Crystal; Case; Theory; Remark; Result
combined attack of HF(aq) and H3O⁺(aq) that cleaves the Si–N bond in silicon nitride modeled as the cluster Si(NH2)3-NHSiF3; with 3 extra water molecules treated explicitly, 1 mol L⁻¹ preassembled etchant, via an associative pathway; r2SCAN-D4/SMD//B3LYP-D4; "this method missed its lab check; the change with temperature is unreliable; probably overstates the barrier, as another protonated group would leave first; ωB97M-V's Si-N barriers are far below those from measured etch rates"; log10(k_Eyring/s⁻¹) per bond at 80 °C with 1 mol/L pre-associated etchant 1.5
aqueous cleavage of the Si-N bond of Si(NH2)2-NH in the ring Si(NH2)2NH(SiH2NH)2 (a cluster model of silicon nitride) by F⁻; 3 additional explicit H₂O, etchant at 1 mol L⁻¹, associative reaction path; r2SCAN-D4/SMD//B3LYP-D4; "this method missed its lab check; the change with temperature is unreliable; ωB97M-V's Si-N barriers are far below those from measured etch rates"; log₁₀(k_TST/s⁻¹) per bond (80 °C, [etchant] = 1 M) 0.7
the aqueous cleavage of the Zr-N bond of Zr(OH)3-NH2 (a cluster model of the oxidised surface of a nitride of Zr) by H3PO4; 3 further explicit waters, etchant at 1 mol/L, a path on which the metal first binds the new group; r2SCAN-D4/SMD//B3LYP-D4; "this method missed its lab check; the change with temperature is unreliable; the metal has fewer neighbors than in many solids, so may react far more easily than its film; the metal may hold too few waters; ωB97M-V's barriers on metals are below measured ones"; "log₁₀(k_TST/s⁻¹) per bond (80 °C, [etchant] = 1 M) 6.3; log₁₀(k_TST/s⁻¹) per bond (160 °C, [etchant] = 1 M) 7.4"
splitting of the silicon model compound Si(SiH3)(OH)2-SiH3 at the Si-Si bond by the OH⁻ anion in water; 3 additional explicit H₂O, etchant at 1 mol L⁻¹, associative reaction path; ωB97M-V/C-PCM//B3LYP-D4; "this method missed its lab check; the change with temperature is unreliable"; log₁₀(k_TST/s⁻¹) per bond (80 °C, [etchant] = 1 M) 6.1
reaction of the HF2⁻ anion with Si(OH)F2–OSiH3 (model compound for SiO2) that cleaves the Si–O linkage in water; 1 further explicit water, etchant at 1 mol/L, associative path; ωB97M-V/C-PCM//B3LYP-D4; "this method missed its lab check; the change with temperature is unreliable; with so few waters the separated reactants lie too high, so the etchant seems too reactive"; log₁₀(k_TST/s⁻¹) per bond (80 °C, [etchant] = 1 M) 6.3
acid hydrolysis reaction [GeF4–F]⁻(aq) + H3O⁺(aq) (Ge–F cleavage); 3 additional explicit H₂O, etchant at 1 mol L⁻¹, associative reaction path; LC-ωPBE-D3(BJ)/SMD//B3LYP-D4; "this method missed its lab check; the change with temperature is unreliable"; "log₁₀(k_TST/s⁻¹) per bond (80 °C, [etchant] = 1 M) 1.9; log₁₀(k_TST/s⁻¹) per bond (160 °C, [etchant] = 1 M) 2.0"
aqueous cleavage of the Si-O bond of Si(CH2Cl)(OH)2-OSiH3 (a cluster model of a low-k film or a silane's monolayer) by HF with H3O⁺; with 3 extra water molecules treated explicitly, 1 mol L⁻¹ preassembled etchant, via an associative pathway; ωB97M-V/C-PCM//B3LYP-D4; "this method missed its lab check; the change with temperature is unreliable"; log10(k_Eyring/s⁻¹) per bond at 80 °C with 1 mol/L pre-associated etchant -0.5
aqueous cleavage of the Zn-O bond of Zn(OH)(H2O)2-OGa(OH)2(H2O) (a cluster model of an oxide of In, Ga, Zn or Sn, such as IGZO or ITO) by F⁻; with 3 extra explicit water molecules and 1 M etchant, route where the new group first attaches to the metal; r2SCAN-D4/SMD//B3LYP-D4; "this method missed its lab check; the change with temperature is unreliable; the metal has fewer neighbors than in many solids, so may react far more easily than its film; the metal may hold too few waters; ωB97M-V's barriers on metals are below measured ones; forms with a further bridge, which can be much lower, were left out"; log₁₀(k_TST/s⁻¹) per bond (80 °C, [etchant] = 1 M) 8.6
Si(OH)3–OSi(OH)3 + H3O⁺(aq) (Si–O acid hydrolysis, SiO2 cluster model); 4 additional explicit H₂O, etchant at 1 mol L⁻¹, associative reaction path; LC-ωPBE-D3(BJ)/SMD//B3LYP-D4; "this method missed its lab check; the change with temperature is unreliable; probably too high, as the hydronium must stay beside the bond"; "log₁₀(k_TST/s⁻¹) per bond (80 °C, [etchant] = 1 M) -1.6; log₁₀(k_TST/s⁻¹) per bond (160 °C, [etchant] = 1 M) -1.0"
Si(CH3)(OH)2–NHSiH3 + H3O⁺(aq) (Si–N acid hydrolysis, SiCN cluster model); 3 additional explicit H₂O, etchant at 1 mol L⁻¹, associative reaction path; LC-ωPBE-D3(BJ)/SMD//B3LYP-D4; "this method missed its lab check; the change with temperature is unreliable; ωB97M-V's Si-N barriers are far below those from measured etch rates"; "log₁₀(k_TST/s⁻¹) per bond (80 °C, [etchant] = 1 M) 4.6; log₁₀(k_TST/s⁻¹) per bond (160 °C, [etchant] = 1 M) 4.2"
aqueous cleavage of the B-O bond of [B(OH)F2-OSiH3]⁻ (a cluster model of borosilicate glass) by H3PO4; 3 extra explicit H2O, [etchant] = 1 M, dissociative mechanism; PBE0-D3(BJ)/SMD//B3LYP-D4; "this method missed its lab check; the change with temperature is unreliable; rough, as its top isn't a saddle"; "log₁₀(k_TST/s⁻¹) per bond (80 °C, [etchant] = 1 M) 3.4; log₁₀(k_TST/s⁻¹) per bond (160 °C, [etchant] = 1 M) 3.4"
In–As bond cleavage in InCl2(H2O)-AsH2 (a cluster model of InAs) by H3PO4 in aqueous solution; with 3 extra explicit water molecules and 1 M etchant, route where the new group first attaches to the metal; LC-ωPBE-D3(BJ)/SMD//B3LYP-D4; "this method missed its lab check; the change with temperature is unreliable; the metal has fewer neighbors than in many solids, so may react far more easily than its film; the metal may hold too few waters; ωB97M-V's barriers on metals are below measured ones"; "log₁₀(k_TST/s⁻¹) per bond (80 °C, [etchant] = 1 M) 5.0; log₁₀(k_TST/s⁻¹) per bond (160 °C, [etchant] = 1 M) 4.4"
aqueous cleavage of the Si-O bond of Si(OSi(OH)3)2F-OSi(OH)3 (a cluster model of SiO2) by water (helped by H3PO4); 3 additional explicit H₂O, etchant at 1 mol L⁻¹, associative reaction path; ωB97M-V/C-PCM//B3LYP-D4; "this method missed its lab check; the change with temperature is unreliable"; "log₁₀(k_TST/s⁻¹) per bond (80 °C, [etchant] = 1 M) 0.4; log₁₀(k_TST/s⁻¹) per bond (160 °C, [etchant] = 1 M) 0.3"
GeH(SiH3)F-H + H2O (aqueous Ge-H cleavage, SiGe cluster model); associative mechanism, in pure water, 3 extra water molecules treated explicitly; ωB97M-V/C-PCM//B3LYP-D4; "this method missed its lab check; the change with temperature is unreliable; ωB97M-V's barriers for Ge and SiGe are far above those from measured etch rates"; "base-10 logarithm of the per-bond Eyring rate (s⁻¹) in neat water at 80 °C -9.5; base-10 logarithm of the per-bond Eyring rate (s⁻¹) in neat water at 160 °C -6.9"
breaking of the silicon-silicon bond in Si(SiH3)2(OH)-SiH3 (a molecular model of silicon) by HF under aqueous conditions; 1 further explicit water, etchant at 1 mol/L, associative path; LC-ωPBE-D3(BJ)/SMD//B3LYP-D4; "this method missed its lab check; the change with temperature is unreliable; a lower path may exist"; log₁₀(k_TST/s⁻¹) per bond (80 °C, [etchant] = 1 M) -12.5
the aqueous cleavage of the Si-O bond of Si(OH)2F-OSiH3 (a cluster model of SiO2) by water (helped by H3PO4); 3 further explicit waters, etchant at 1 mol/L, associative path; PBE0-D3(BJ)/SMD//B3LYP-D4; "this method missed its lab check; the change with temperature is unreliable"; "log₁₀(k_TST/s⁻¹) per bond (80 °C, [etchant] = 1 M) 3.2; log₁₀(k_TST/s⁻¹) per bond (160 °C, [etchant] = 1 M) 3.1"
the aqueous cleavage of the Sn-O bond of Sn(OH)3-OZn(OH)(H2O)2 (a cluster model of an oxide of In, Ga, Zn or Sn, such as IGZO or ITO) by water; 3 further explicit waters, in pure water, hydrolysis; ωB97M-V/C-PCM//B3LYP-D4; "this method missed its lab check; the change with temperature is unreliable; the metal has fewer neighbors than in many solids, so may react far more easily than its film; the metal may hold too few waters; ωB97M-V's barriers on metals are below measured ones; forms with a further bridge, which can be much lower, were left out"; "base-10 logarithm of the per-bond Eyring rate (s⁻¹) in neat water at 80 °C 4.8; base-10 logarithm of the per-bond Eyring rate (s⁻¹) in neat water at 160 °C 6.1"
reaction of the OH⁻ anion with Ga(OH)2(H2O)–PH2 (model compound for GaP) that cleaves the Ga–P linkage in water; microsolvated by 3 additional H2O, c(etchant) = 1 mol/L, bond hydrolysis; PBE0-D3(BJ)/SMD//B3LYP-D4; "this method missed its lab check; the change with temperature is unreliable; the metal has fewer neighbors than in many solids, so may react far more easily than its film; the metal may hold too few waters; ωB97M-V's barriers on metals are below measured ones"; log₁₀(k_TST/s⁻¹) per bond (80 °C, [etchant] = 1 M) -0.3
Si-N bond scission by aqueous H3PO4 in Si(NH2)3-N(SiH3)2 (a model cluster for Si3N4); 3 additional explicit H₂O, etchant at 1 mol L⁻¹, associative reaction path; LC-ωPBE-D3(BJ)/SMD//B3LYP-D4; "this method missed its lab check; the change with temperature is unreliable; probably overstates the barrier, as another protonated group would leave first; ωB97M-V's Si-N barriers are far below those from measured etch rates"; "log₁₀(k_TST/s⁻¹) per bond (80 °C, [etchant] = 1 M) 2.9; log₁₀(k_TST/s⁻¹) per bond (160 °C, [etchant] = 1 M) 4.6"
Ge–O bond cleavage in Ge(OH)3-OGeH3 (a cluster model of GeO2) by HCl in aqueous solution; with 3 extra water molecules treated explicitly, 1 mol L⁻¹ preassembled etchant, via an associative pathway; ωB97M-V/C-PCM//B3LYP-D4; "this method missed its lab check; the change with temperature is unreliable"; log10(k_Eyring/s⁻¹) per bond at 80 °C with 1 mol/L pre-associated etchant 7.8
oxidation reaction between H2SO5(aq) and the silicon-carbon bond of Si(OSiH3)3-CH3 (cluster representation of a low-permittivity organosilicate); stepwise oxidation by 1 molar preassociated etchant with 3 added explicit waters; PBE0-D3(BJ)/SMD//B3LYP-D4; "this method missed its lab check; the change with temperature is unreliable"; "log10(k_Eyring/s⁻¹) per bond at 80 °C with 1 mol/L pre-associated etchant -11.8; log10(k_Eyring/s⁻¹) per bond at 130 °C with 1 mol/L pre-associated etchant -10.1"
reaction of the OH⁻ anion with SiH(GeH3)2–GeH3 (model compound for SiGe) that cleaves the Si–Ge linkage in water; 3 additional explicit H₂O, etchant at 1 mol L⁻¹, associative reaction path; ωB97M-V/C-PCM//B3LYP-D4; "this method missed its lab check; the change with temperature is unreliable; ωB97M-V's barriers for Ge and SiGe are far above those from measured etch rates"; log₁₀(k_TST/s⁻¹) per bond (80 °C, [etchant] = 1 M) 4.9
the aqueous oxidation of the Ge-H bond of Ge(GeH3)(OH)2-H (a cluster model of germanium) by H2O2; 3 further explicit waters, etchant at 1 mol/L, one-step oxidation; PBE0-D3(BJ)/SMD//B3LYP-D4; "this method missed its lab check; the change with temperature is unreliable; B3LYP-D4 and ωB97M-V disagree, so the saddle may be misplaced; ωB97M-V's barriers for Ge and SiGe are far above those from measured etch rates"; log₁₀(k_TST/s⁻¹) per bond (80 °C, [etchant] = 1 M) -7.4
oxidation of the Si–Si bond in the silicon cluster model SiH2(OH)–SiH2F by aqueous peracetic acid; extra explicit H2O: 3, etchant: 1 mol/L, reaction type: multistep oxidation; r2SCAN-D4/SMD//B3LYP-D4; "this method missed its lab check; the change with temperature is unreliable"; log₁₀(k_TST/s⁻¹) per bond (80 °C, [etchant] = 1 M) 8.0
aqueous oxidation of the Ge-Ge bond of GeH3-GeH3 (a cluster model of germanium) by HO2⁻; extra explicit H2O: 3, etchant: 1 mol/L, mechanism: one-step oxidation; ωB97M-V/C-PCM//B3LYP-D4; "this method missed its lab check; the change with temperature is unreliable; probably too high, as this functional overestimates saddles with a long O-O bond; ωB97M-V's barriers for Ge and SiGe are far above those from measured etch rates"; log₁₀(k_TST/s⁻¹) per bond (80 °C, [etchant] = 1 M) -5.3
Si–Si bond rupture in aqueous medium with F⁻ as the etching species (silicon represented by the cluster Si(SiH3)(OH)F–SiH3); 3 additional explicit H₂O, etchant at 1 mol L⁻¹, associative reaction path; r2SCAN-D4/SMD//B3LYP-D4; "this method missed its lab check; the change with temperature is unreliable"; log₁₀(k_TST/s⁻¹) per bond (80 °C, [etchant] = 1 M) 5.2
SiF3–CH3 + H3O⁺(aq) (Si–C acid hydrolysis, low-k OSG cluster model); 6 additional explicit H₂O, etchant at 1 mol L⁻¹, associative reaction path; PBE0-D3(BJ)/SMD//B3LYP-D4; "this method missed its lab check; the change with temperature is unreliable; probably too high, as the hydronium must stay beside the bond"; "log₁₀(k_TST/s⁻¹) per bond (80 °C, [etchant] = 1 M) -11.4; log₁₀(k_TST/s⁻¹) per bond (160 °C, [etchant] = 1 M) -8.8"
Si–N scission reaction between F⁻ and a water-solvated silicon nitride cluster (SiF3-NH2); 3 additional explicit H₂O, etchant at 1 mol L⁻¹, associative reaction path; ωB97M-V/C-PCM//B3LYP-D4; "this method missed its lab check; the change with temperature is unreliable; rough, as its top isn't a saddle; ωB97M-V's Si-N barriers are far below those from measured etch rates"; log₁₀(k_TST/s⁻¹) per bond (80 °C, [etchant] = 1 M) 5.8
the aqueous cleavage of the Si-O bond of Si(OH)3-OH by HF2⁻; no further explicit waters, etchant at 1 mol/L, associative path; LC-ωPBE-D3(BJ)/SMD//B3LYP-D4; "this method missed its lab check; the change with temperature is unreliable; with so few waters the separated reactants lie too high, so the etchant seems too reactive"; log₁₀(k_TST/s⁻¹) per bond (80 °C, [etchant] = 1 M) 6.2
the aqueous cleavage of the Si-Si bond of SiH2(SiH3)-SiH3 (a cluster model of silicon) by HO2⁻ (keeping its O-O bond); 3 further explicit waters, etchant at 1 mol/L, associative path; r2SCAN-D4/SMD//B3LYP-D4; "this method missed its lab check; the change with temperature is unreliable; rough, as its top isn't a saddle"; log₁₀(k_TST/s⁻¹) per bond (80 °C, [etchant] = 1 M) 0.9
the aqueous cleavage of the Si-O bond of Si(OH)3-OH by HF with H3O⁺; 3 further explicit waters, etchant at 1 mol/L, its parts already together, associative path; r2SCAN-D4/SMD//B3LYP-D4; "this method missed its lab check; the change with temperature is unreliable"; log10(k_Eyring/s⁻¹) per bond at 80 °C with 1 mol/L pre-associated etchant 3.3
the aqueous cleavage of the In-O bond of InF2(H2O)-OIn(OH)2(H2O) (a cluster model of In2O3) by HF2⁻; 3 further explicit waters, etchant at 1 mol/L, a path on which the metal first binds the new group; PBE0-D3(BJ)/SMD//B3LYP-D4; "this method missed its lab check; the change with temperature is unreliable; the metal has fewer neighbors than in many solids, so may react far more easily than its film; the metal may hold too few waters; ωB97M-V's barriers on metals are below measured ones; forms with a further bridge, which can be much lower, were left out"; log₁₀(k_TST/s⁻¹) per bond (80 °C, [etchant] = 1 M) 6.0